First-principles data

crystal, space group, theory, density of states within about 0.2 eV of the Fermi energy [states/eV per atom], electron spin polarization in an energy window around EF [%], VRH shear modulus G [GPa], Hill-averaged Young's modulus [GPa], elastic modulus C11 [GPa], elastic modulus C12 [GPa]
intermetallic MnFe3Ga4, No. 123, DFT (LDA), 0.968, -59.16, 94.56, 246.2, 284.0, 166.3